Ga₁₂CuY₃ [P4/mmm] was studied in r2SCAN meta-GGA, where its average Bader volume of Y equals 15.4 Å3, its average Bader volume of Cu equals 14.0 Å3 and its average Bader volume of Ga equals 19.4 Å3.

Al₄InPt₃La₂ [P-4m2] was studied in r2SCAN meta-GGA, where its average Bader volume of La equals 21.8 Å3, its average Bader volume of Pt equals 33.2 Å3, its average Bader volume of In equals 24.6 Å3 and its average Bader volume of Al equals 9.0 Å3.

Within r2SCAN+rVV10, PbCs₅S₄ [Pmmn] is found to have an average Bader volume of Cs of 40.9 Å3, an average Bader volume of Pb of 28.9 Å3 and an average Bader volume of S of 41.4 Å3.

Within r2SCAN+rVV10, CsNaCeCl6 [P-31c] is found to have an average Bader volume of Cs of 39.4 Å3, an average Bader volume of Na of 9.0 Å3, an average Bader volume of Ce of 17.6 Å3 and an average Bader volume of Cl of 36.4 Å3.